Simulation summary

Compound	Symmetry	Case	Method	Remark	True stress at 15% tensile strain [GPa]	True stress at 18% tensile strain [GPa]	True stress at 18.8% tensile strain [GPa]	True stress at 19.5% tensile strain [GPa]	True stress at 21% tensile strain [GPa]	True stress at 24% tensile strain [GPa]
cobalt metal (Co)	P63/mmc	in uniaxial strain normal to (10-10), lateral lattice held	DFT-r2SCAN	past the first instability in PBEsol	26.2	27.8	28.2	28.6	29.4	30.4